First-principles data

Im-3m Mo(110) on I-4 Ni3P(110)
functional: r2SCAN+rVV10
work of interfacial separation: 4.03 J/m²
shortest film–substrate distance: 2.38 Å
contact potential difference (CPD): -0.0888 eV

W5Si3 (101) on a trigonal SiO2 (10-10) substrate, lattice match 3
functional: r2SCAN+rVV10
shortest film–substrate distance: 1.86 Å

BaO2H2 (001)/Xe (111) interface
functional: r2SCAN+rVV10 with HSE06 band edges
band offset VBM(film) − VBM(substrate): 2.25 eV
band offset CBM(film) − CBM(substrate): 1.76 eV

Pna21 ZnSiN2(100) on Fm-3m Ar(100), fit 3
functional: r2SCAN+rVV10
work of interfacial separation: 0.165 J/m²
shortest film–substrate distance: 3.19 Å
potential step due to the interface dipole: 0.362 eV

Pd (111) on an AlInAs2 (100) [zincblende (110)] substrate, lattice match 4
functional: r2SCAN+rVV10
shortest film–substrate distance: 2.33 Å
potential step due to the interface dipole: 0.718 eV

1L-SnS/1L-WTeS
functional: r2SCAN+rVV10 with HSE06 band edges
band offset CBM(top layer) − CBM(bottom layer): 1.28 eV

CuHfSiAs (P4/nmm), (113) face
functional: r2SCAN
electron work function: 4.5 eV

I4/mmm CaO2(001) on I-4 Cu2ZnSnS4(001)
functional: r2SCAN+rVV10 with HSE06 band edges
band offset VBM(film) − VBM(substrate): -1.90 eV
band offset CBM(film) − CBM(substrate): 1.88 eV

Al0.8125In0.1875P/GaAs, (001) orientation, at the in-plane lattice constant of GaAs
functional: HSE06 with spin–orbit coupling
band offset CBM(second layer) − CBM(first layer): 0.140 eV
band offset VBM(first layer) − VBM(second layer): -0.874 eV
calculated Eg(first layer): 2.04 eV
calculated Eg(second layer): 1.30 eV

RbLaSe2 (10-14) on a CuGaS2 (101) substrate
functional: r2SCAN+rVV10
work of interfacial separation: 0.666 J/m²
shortest film–substrate distance: 2.33 Å
potential step due to the interface dipole: -1.34 eV

ThSiO4 (100) on a CdTe (110) substrate
functional: r2SCAN+rVV10
work of interfacial separation: 0.804 J/m²
shortest film–substrate distance: 2.26 Å
potential step due to the interface dipole: -0.432 eV

Sn (110) on a Rb2P3 (111) substrate
functional: r2SCAN+rVV10
shortest film–substrate distance: 2.91 Å
potential step due to the interface dipole: 2.07 eV